Calculated properties

Q: What does transition-state theory on optB88-vdW//r²SCAN+rVV10 give for the reaction [C4H9S]* + AlH3(NMe3) → H* + [C4H9S]AlH2(NMe3)* (AlH3(NMe3) = trihydrido(trimethylamine)aluminium) at a full inhibitor layer of butanethiol (bound by BuSH → C4H9S* + ½ H2; 5.7 per nm²), less one molecule per cell, on bare Ru(0001) (1.57 nm² cell, gas at 10 Pa) (remark: not checked against measurements; a higher saddle may lie on the way; an upper limit; other bonds change too; with estimated vibrations)?
A: The log10 of the net rate per site in s⁻¹, ignoring competing reactions (150 °C) is 4.4, the log10 of the net rate per site in s⁻¹, ignoring competing reactions (250 °C) is 4.4 and the log10 of the net rate per site in s⁻¹, ignoring competing reactions (350 °C) is 3.9.

Task: estimate the r²SCAN+rVV10 result for WF6 adsorbed on a full inhibitor layer of acetylacetone (enol) (bound by Hacac → C5H7O2* + ½ H2; 2.7 per nm²), less one molecule per cell, on clean W(110) surface (surface cell area 1.48 nm²) (remark: not checked against measurements).
Answer: molecular adsorption energy (negative if bound) -2.59 eV

Q: What does transition-state theory on optB88-vdW//r²SCAN+rVV10 give for HfCl4 adsorbed on a full inhibitor layer of benzoic acid (bound by PhCOOH + OH* → C7H5O2* + H2O; 5.0 per nm²), less one molecule per cell, on amorphous HfO2 surface bearing 6.7 OH groups per nm² (lateral cell area 1.19 nm², under 10 Pa of gas) (remark: not checked against measurements; one patch of a glass that a learned potential made; with estimated vibrations)?
A: The log10 of the equilibrium fractional coverage by the intact molecule, ignoring reactions (250 °C) is -6.9.

Task: estimate the transition-state theory on ωB97M-V//r²SCAN+rVV10 result for the reaction O-H* + HfCl4 → O-HfCl3* + HCl at a full inhibitor layer of phenol (bound by phenol + OH* → C6H5O* + H2O; 4.1 per nm²), less one molecule per cell, on amorphous SiO2 with 4.1 OH per nm² (1.45 nm² cell, gas at 10 Pa) (remark: not checked against measurements; one patch of a glass that a learned potential made; the slab has a lower form; with estimated vibrations).
Answer: Arrhenius activation energy of the reaction from the adsorbed state (250 °C) 1.02 eV, log10 of the rate constant of the reaction from the adsorbed state in s⁻¹ (250 °C) 1.5, log10 of the reverse rate constant in s⁻¹ (250 °C) 7.0 and log10 of the reaction probability per collision (250 °C) -9.3

Q: What does rev-vdW-DF2//r²SCAN+rVV10 give for the reaction N-H* + RuCp2 → N-Ru(C5H5)* + CpH (RuCp2 = bis(cyclopentadienyl)ruthenium) on NH-terminated TiN(111) (a full NH monolayer on the sites of the next N layer) (surface cell area 0.93 nm²) (remark: not checked against measurements)?
A: The reaction energy (from the separated reactants to the separated products) is 0.81 eV.

Task: estimate the transition-state theory on rev-vdW-DF2//r²SCAN+rVV10 result for Si(NCO)4 adsorbed on a full inhibitor layer of aniline (bound by aniline → C6H6N* + ½ H2; 5.4 per nm²), less one molecule per cell, on clean Cu(111) surface (lateral cell area 1.48 nm², under 10 Pa of gas) (remark: not checked against measurements; with estimated vibrations).
Answer: log10 of the equilibrium fractional coverage by the intact molecule, ignoring reactions (250 °C) -10.7